DFT results

A tin substitutional on silicon (Sn_Si) in NiSiAs (F-43m, #216) (substituted fraction x = 1/8) was studied in DFT (PBEsol), where its substitution energy equals 0.40 eV.
Within DFT (PBE), a niobium substitutional on tin (Nb_Sn) in ordered Sn0.5Si0.5O2 (P-421m, #113) (substituted fraction x = 1/4) (remark: doubtful: it includes the strain energy of another functional's geometry) is found to have a substitution energy of -2.52 eV.
An antimony substitutional on lead (Sb_Pb) in vacancy-ordered double perovskite Cs2PbCl6 (substituted fraction x = 1/4) was studied in r2SCAN+D3(BJ) (remark: doubtful: it includes the strain energy of another functional's geometry), where its substitution energy equals -0.11 eV.
An arsenic substitutional on tellurium (As_Te) (site 3 of 6) in BiSb3Te6 (P1, #1) (substituted fraction x = 1/18) was studied in DFT (PBE) (remark: doubtful: it includes the strain energy of another functional's geometry), where its substitution energy equals 0.91 eV.
Si substituting for Ge (4-fold site) in gamma-Ge3N4 (Fd-3m) (1 in 12) was studied in PET-OMat-S+D3(BJ) (machine-learned potential), where its substitution energy equals -1.80 eV.
Within PBE+rVV10L, Sn substituting for Al (site 3 of 4) in Al4TeSeS2 (P3m1) (1 in 16) (remark: doubtful: it includes the strain energy of another functional's geometry) is found to have a substitution energy of 1.70 eV.
Se substituting for S in Zr2CS MAX phase (P63/mmc) (1 in 8) was studied in PET-OMat-S (machine-learned potential), where its substitution energy equals 0.77 eV.
A magnesium substitutional on aluminum (Mg_Al) (site 1 of 3) in ordered Ga0.5Al0.5As (P1, #1) (substituted fraction x = 1/6) was studied in PET-OMat-S (machine-learned potential), where its substitution energy equals 0.59 eV.